Calculated properties

* FeCo₈ (space group I4/mmm, no. 139), -2% axial strain in the [100] direction: PET-OMat-S (machine-learned potential) strain energy Es 3.460 meV/atom, uniaxial stress (tension positive) -5.217 GPa
* Ca₃MgZn₂N₂As₂ (space group Pm, no. 6): PBEsol median energy of optical transitions 3.534 eV